Calculated properties

Y4SO5 [#18] / MACE-MPA-0 (machine-learned potential) (remark: doubtful: the cell and its end members may not have kept one structure) / mixing enthalpy with respect to Pbcn Y2O3 and Pbcn Y2S3 77.28 meV/atom